1. Hf5ZrRu4 [P4/mmm, tetragonal]: r2SCAN CIE L* 77, a* 0.00, color parameter b* 4, CIE 1976 a,b chroma 4
2. VNi2Ru [I-4m2, tetragonal]: r2SCAN CIE L* 85, a* -1, color parameter b* -2, CIE 1976 a,b chroma 2
3. CaIr4Bi12 [Im-3, cubic]: r2SCAN+rVV10 CIE L* 81, a* 0.00, color parameter b* 1, CIE 1976 a,b chroma 1
4. Y8As3PSe4 [R-3m]: r2SCAN CIE L* 48, a* -10, color parameter b* -15, CIE 1976 a,b chroma 18
5. YbPuRu2 [R-3m]: r2SCAN CIE L* 77, a* 0.00, color parameter b* -1, CIE 1976 a,b chroma 1
6. Mg6Au5As [Immm]: r2SCAN CIE L* 91, a* 0.00, color parameter b* 2, CIE 1976 a,b chroma 2
7. BaCa2MgAu4 [R-3m, rhombohedral]: r2SCAN CIE L* 81, a* 3, color parameter b* 8, CIE 1976 a,b chroma 8
8. ReAl12 [Im-3, cubic]: r2SCAN CIE L* 87, a* 1, color parameter b* 1, CIE 1976 a,b chroma 1
9. Pd5Au5Al2 [C2/m]: r2SCAN CIE L* 81, a* 1, color parameter b* 6, CIE 1976 a,b chroma 7
10. Zr4CrZn3 [P4/mmm]: r2SCAN CIE L* 77, a* 1, color parameter b* 0.00, CIE 1976 a,b chroma 1
11. AuIn6Ge2 [P-62m, hexagonal]: r2SCAN CIE L* 92, a* -1, color parameter b* -1, CIE 1976 a,b chroma 1
12. LaPdZn3 [Cmcm, orthorhombic]: r2SCAN CIE L* 84, a* 0.00, color parameter b* 6, CIE 1976 a,b chroma 6
13. Zn17Ga2 [R-3m, rhombohedral]: r2SCAN CIE L* 93, a* -1, color parameter b* -1, CIE 1976 a,b chroma 1
14. Pd3InP [P1, triclinic]: r2SCAN CIE L* 77, a* 0.00, color parameter b* 4, CIE 1976 a,b chroma 4
15. Ca3Pt2Ag [Cmmm, orthorhombic]: r2SCAN CIE L* 85, a* 1, color parameter b* 12, CIE 1976 a,b chroma 12
16. Zr6CoPd [I4/mmm, tetragonal]: r2SCAN CIE L* 81, a* 2, color parameter b* 4, CIE 1976 a,b chroma 5
17. V5SiB2 [I4/mcm]: r2SCAN CIE L* 77, a* 3, color parameter b* 1, CIE 1976 a,b chroma 3
18. BaSrZn2Bi4 [I4mm]: r2SCAN+rVV10 CIE L* 70, a* -1, color parameter b* -13, CIE 1976 a,b chroma 13
19. Ti6AuAs2 [P-62m]: r2SCAN CIE L* 78, a* 4, color parameter b* 2, CIE 1976 a,b chroma 4
20. Pd9GaSn2 [P4/mmm]: r2SCAN CIE L* 85, a* 0.00, color parameter b* 3, CIE 1976 a,b chroma 3
21. Ag2Te [Pmmn]: r2SCAN CIE L* 68, a* 1, color parameter b* 0.00, CIE 1976 a,b chroma 1
22. Ag4Zn4Ga [I4/mmm]: r2SCAN CIE L* 90, a* 0.00, color parameter b* 0.00, CIE 1976 a,b chroma 0.00
23. SrP5 [P2_1/m, monoclinic]: r2SCAN CIE L* 60, a* -2, color parameter b* -3, CIE 1976 a,b chroma 4
24. Cu2PdSi [I-4m2, tetragonal]: r2SCAN CIE L* 77, a* 2, color parameter b* 5, CIE 1976 a,b chroma 5